Formula	Case	Theory	Remark	Switching barrier (from the polar form) [meV per 5-atom cell]	Switching barrier (back from the reversed form) [meV per 5-atom cell]
monolayer AlInS3 in the α-In2Se3 structure with atomic sequence S–Al–S–In–S from bottom to top	polar structure (tetrahedral metal below), homogeneous polarization reversal with the lattice held fixed	DFT (LDA)	not checked against measurements	155.86	46.67